DFT results

Formula, Case, Functional, Remark, Result
monoclinic zirconia, "Mg_Zr–V_O pair, charge +1, spin 1/2, on the O site with 3 Zr at a mean 2.09 Å, about C1 symmetry, nucleus: O with 3 Zr at 2.05 to 2.20 Å, 2.6 Å from the atom with the most spin", PBEsol on HSE06 geometries, "this charge is never the stable one; the sign means little, as η is near 1", quadrupole coupling eQVzz/h of ¹⁷O -1.81 MHz
baddeleyite-type hafnium oxide, "In_Hf–Li_i pair, charge +1, spin 1/2, about C1 symmetry, nucleus: O with 2 Hf at 2.06 to 2.13 Å, 1 Li at 2.13 Å and 1 In at 2.15 Å, 4.95 Å from the atom with the most spin", PBEsol on HSE06 geometries, "the sign means little, as η is near 1", quadrupole coupling eQVzz/h of ¹⁷O -2.16 MHz
corundum (alumina), "Ca_Al–V_Al pair, charge -3, spin 1/2, about C1 symmetry, nucleus: O with 4 Al at 1.87 to 2.05 Å, 2.74 Å from the atom with the most spin", r2SCAN on HSE06 geometries, -, quadrupole coupling eQVzz/h of ¹⁷O 1.50 MHz; net spin on the atom (in its Voronoi cell) 0.037 electrons